We ran r²SCAN on BiLuO4 (C2/c, no. 15) and found that its average ħω_LO is 50 meV.